Computed values

Crystal	Space group	Method	Remark	Formation enthalpy [eV per atom]
Al5P2As2Bi	R3m, #160	rVV10	-	-0.38
In4GaAs5	Imm2	PET-OMAD-S+D3(BJ) (machine-learned potential)	-	-0.15
TiPbSc2O6	R3, #146	SOGGA	doubtful: it includes the strain energy of another functional's geometry	-2.89
Al2MgZn2	I4/mmm, #139	PBEsol	-	-0.02
WN2	P6422, #181	PBEsol	-	-0.21
GeIn4STe6	P-3m1, #164	r2SCAN	doubtful: it includes the strain energy of another functional's geometry	-0.32
SnTi6Sb2	P-62m, #189	r2SCAN	-	-0.43
Ta4CO3	Pm-3m, #221	SevenNet-0 (machine-learned potential)	-	-0.90
Ag2MgHgF6	R-3	RPA@r²SCAN	-	-2.00
B11 AuTi	P4/nmm, #129	N12	-	-0.39
W2Nb2Te5Se3	Pm	HSE06	doubtful: it includes the strain energy of another functional's geometry	-0.47
Cu4AgIn	Cmmm	rev-vdW-DF2	-	0.04